DFT results

Compound  Symmetry  Case  Method  Result  experiment
Cl3Cs2I3Te  R3m, No. 160  -  PBEsol  lattice constant a 8.020 Å; unit-cell edge length c 18.93 Å; ρ_calc 4.161 g/cm³; mean nearest-neighbour (NN) spacing 2.957 Å  -
O6Pb3S  Cmcm, No. 63  -  rev-vdW-DF2  lattice constant a 10.33 Å; b lattice parameter 11.79 Å; unit-cell edge length c 5.943 Å; ρ_calc 6.877 g/cm³; mean nearest-neighbour (NN) spacing 1.893 Å  O6Pb3S (α, P21/m): density 7.7 g/cm³ (measured density)
Cl4Ti  P2/c, No. 13  under biaxial strain of -0.8% in the (001) plane  PBE+D3(BJ)  lattice constant a 6.060 Å; b lattice parameter 7.158 Å; unit-cell edge length c 5.919 Å; ρ_calc 2.571 g/cm³; mean nearest-neighbour (NN) spacing 2.256 Å; shortest bond length from Cl to its first coordination sphere 2.188 Å  unstrained Cl4Ti (phase not stated): density 2.06 g/cm³ (194 K)
Rb4MnO4  P-1  -  PBE+U  lattice constant a 6.783 Å; b lattice parameter 7.071 Å; unit-cell edge length c 9.585 Å  -
SiO2  P6322  -  PBE  lattice constant a 5.113 Å; unit-cell edge length c 8.629 Å; ρ_calc 2.042 g/cm³; mean nearest-neighbour (NN) spacing 1.620 Å  a = 5.01 Å (β-tridymite (intermediate)); SiO2 (hexagonal quartz-like): density 2.65 g/cm³
Bi2FeO6Ru  R3, No. 146  under biaxial strain of -3.6% in the (0001) plane  PBEsol  lattice constant a 5.416 Å; unit-cell edge length c 14.23 Å; ρ_calc 9.247 g/cm³; mean nearest-neighbour (NN) spacing 2.046 Å; shortest bond length from Bi to its first coordination sphere 2.327 Å; longest Bi–X distance (X = first-shell neighbor) 2.393 Å  -
GaAlNAs  Pmm2  -  PBE  lattice constant a 3.521 Å; b lattice parameter 3.678 Å; unit-cell edge length c 5.122 Å; ρ_calc 4.647 g/cm³; mean nearest-neighbour (NN) spacing 2.115 Å; shortest bond length from As to its first coordination sphere 2.395 Å  -
B4CoFe3  Imm2, No. 44  -  PBEsol  lattice constant a 2.893 Å; b lattice parameter 2.915 Å; unit-cell edge length c 14.71 Å; ρ_calc 7.222 g/cm³; mean nearest-neighbour (NN) spacing 1.949 Å  -